## Zn2SnSb2I2 (P-4m2, tetragonal)
r2SCAN+rVV10 results
calculated band gap: 0.82 eV

## NiMnCr2O6 (nickel manganese chromium oxide) (R3, rhombohedral), (01-12) surface
r2SCAN+U results
remark: may be polar
specific surface energy: 1.50 J/m²

## In2Te (indium telluride) (P4/nmm, tetragonal), (101) surface
r2SCAN+rVV10 results
remark: perhaps lowered by a distortion
specific surface energy: 0.35 J/m²

## Na2ZnI4 (sodium zinc iodide) (Pnma, orthorhombic)
r2SCAN+rVV10 results
compression modulus: 15 GPa